First-principles data

monoclinic V4W4Mo3 (C2/m) | r2SCAN meta-GGA | reflectivity at 450 nm 56 % | reflectivity at 550 nm 56 % | reflectivity at 633 nm 58 % | reflectivity at 650 nm 59 %
Ca2Zn4GaGe3 (P-4m2) | r2SCAN meta-GGA | reflectivity at 450 nm 56 % | reflectivity at 550 nm 47 % | reflectivity at 633 nm 48 % | reflectivity at 650 nm 49 %
tetragonal Ta2NbIn (P4/mmm) | r2SCAN meta-GGA | reflectivity at 450 nm 55 % | reflectivity at 550 nm 55 % | reflectivity at 633 nm 56 % | reflectivity at 650 nm 56 %
tetragonal CaRh4Si3 (P4/mmm) | r2SCAN meta-GGA | reflectivity at 450 nm 47 % | reflectivity at 550 nm 56 % | reflectivity at 633 nm 54 % | reflectivity at 650 nm 53 %
Ca2MgZn2 (C2/c) | r2SCAN meta-GGA | reflectivity at 450 nm 73 % | reflectivity at 550 nm 80 % | reflectivity at 633 nm 81 % | reflectivity at 650 nm 81 %
orthorhombic Li5ScPd6 (Cmmm) | r2SCAN meta-GGA | reflectivity at 450 nm 58 % | reflectivity at 550 nm 64 % | reflectivity at 633 nm 59 % | reflectivity at 650 nm 59 %
orthorhombic Ba2ZnBi3 (Pmm2) | r²SCAN+rVV10 | reflectivity at 450 nm 47 % | reflectivity at 550 nm 47 % | reflectivity at 633 nm 45 % | reflectivity at 650 nm 45 %
hexagonal Ca3Mg4 (P63/m) | r2SCAN meta-GGA | reflectivity at 450 nm 69 % | reflectivity at 550 nm 80 % | reflectivity at 633 nm 81 % | reflectivity at 650 nm 81 %
tetragonal La5IrSe4 (I4/mmm) | r²SCAN+rVV10 | reflectivity at 450 nm 25 % | reflectivity at 550 nm 26 % | reflectivity at 633 nm 21 % | reflectivity at 650 nm 20 %
rhombohedral La2YRh9 (R-3m) | r2SCAN meta-GGA | reflectivity at 450 nm 58 % | reflectivity at 550 nm 63 % | reflectivity at 633 nm 64 % | reflectivity at 650 nm 64 %
La2Zn6Si3 (P-62m) | r2SCAN meta-GGA | reflectivity at 450 nm 57 % | reflectivity at 550 nm 61 % | reflectivity at 633 nm 57 % | reflectivity at 650 nm 57 %
orthorhombic Hf3Cu2Zn9 (Immm) | r2SCAN meta-GGA | reflectivity at 450 nm 45 % | reflectivity at 550 nm 49 % | reflectivity at 633 nm 56 % | reflectivity at 650 nm 56 %
cubic TaCo4Zn (F-43m) | r2SCAN meta-GGA | reflectivity at 450 nm 53 % | reflectivity at 550 nm 56 % | reflectivity at 633 nm 59 % | reflectivity at 650 nm 60 %
Mn5Si3-type Y5Si3 | r2SCAN meta-GGA | reflectivity at 450 nm 47 % | reflectivity at 550 nm 44 % | reflectivity at 633 nm 47 % | reflectivity at 650 nm 48 %
orthorhombic Sr3Al2 (Cmmm) | r2SCAN meta-GGA | reflectivity at 450 nm 52 % | reflectivity at 550 nm 50 % | reflectivity at 633 nm 51 % | reflectivity at 650 nm 52 %
monoclinic Ra4Au3 (C2/m) | r2SCAN meta-GGA | reflectivity at 450 nm 61 % | reflectivity at 550 nm 62 % | reflectivity at 633 nm 62 % | reflectivity at 650 nm 62 %
CaZnAl3 (I4mm) | r2SCAN meta-GGA | reflectivity at 450 nm 61 % | reflectivity at 550 nm 59 % | reflectivity at 633 nm 57 % | reflectivity at 650 nm 57 %
Ni2Ir (Immm) | r2SCAN meta-GGA | reflectivity at 450 nm 68 % | reflectivity at 550 nm 67 % | reflectivity at 633 nm 70 % | reflectivity at 650 nm 71 %
rhombohedral Mn2ZnC (R3m) | r2SCAN meta-GGA | reflectivity at 450 nm 44 % | reflectivity at 550 nm 48 % | reflectivity at 633 nm 51 % | reflectivity at 650 nm 52 %
tetragonal Ca2Ir3PtGa4 (P-4m2) | r2SCAN meta-GGA | reflectivity at 450 nm 56 % | reflectivity at 550 nm 60 % | reflectivity at 633 nm 60 % | reflectivity at 650 nm 61 %
Sc4CNS2 (P2/m) | r2SCAN meta-GGA | reflectivity at 450 nm 31 % | reflectivity at 550 nm 31 % | reflectivity at 633 nm 25 % | reflectivity at 650 nm 23 %
Sr2Pd3CuGe4 (P-4m2) | r2SCAN meta-GGA | reflectivity at 450 nm 43 % | reflectivity at 550 nm 66 % | reflectivity at 633 nm 70 % | reflectivity at 650 nm 71 %
Sc3Hf2Al3 (Immm) | r2SCAN meta-GGA | reflectivity at 450 nm 56 % | reflectivity at 550 nm 58 % | reflectivity at 633 nm 56 % | reflectivity at 650 nm 56 %
tetragonal PtIn4 (I4/mmm) | r2SCAN meta-GGA | reflectivity at 450 nm 67 % | reflectivity at 550 nm 69 % | reflectivity at 633 nm 66 % | reflectivity at 650 nm 66 %
tetragonal Ag2AuSnTe4 (I-42m) | r²SCAN+rVV10 | reflectivity at 450 nm 28 % | reflectivity at 550 nm 21 % | reflectivity at 633 nm 25 % | reflectivity at 650 nm 26 %
cubic CaLu2 (Fd-3m) | r2SCAN meta-GGA | reflectivity at 450 nm 64 % | reflectivity at 550 nm 54 % | reflectivity at 633 nm 60 % | reflectivity at 650 nm 60 %
tetragonal Ta3Mo4Cr (P4/mmm) | r2SCAN meta-GGA | reflectivity at 450 nm 55 % | reflectivity at 550 nm 60 % | reflectivity at 633 nm 61 % | reflectivity at 650 nm 61 %
monoclinic Rh5Zn (C2/m) | r2SCAN meta-GGA | reflectivity at 450 nm 68 % | reflectivity at 550 nm 75 % | reflectivity at 633 nm 78 % | reflectivity at 650 nm 79 %
tetragonal ScIr2SiB (I4mm) | r2SCAN meta-GGA | reflectivity at 450 nm 46 % | reflectivity at 550 nm 48 % | reflectivity at 633 nm 47 % | reflectivity at 650 nm 47 %
orthorhombic HfPdSi (Pnma) | r2SCAN meta-GGA | reflectivity at 450 nm 48 % | reflectivity at 550 nm 53 % | reflectivity at 633 nm 57 % | reflectivity at 650 nm 56 %
orthorhombic Y3CuS2 (Immm) | r2SCAN meta-GGA | reflectivity at 450 nm 33 % | reflectivity at 550 nm 40 % | reflectivity at 633 nm 42 % | reflectivity at 650 nm 42 %
orthorhombic Ti6CuC4 (Cmcm) | r2SCAN meta-GGA | reflectivity at 450 nm 47 % | reflectivity at 550 nm 44 % | reflectivity at 633 nm 44 % | reflectivity at 650 nm 44 %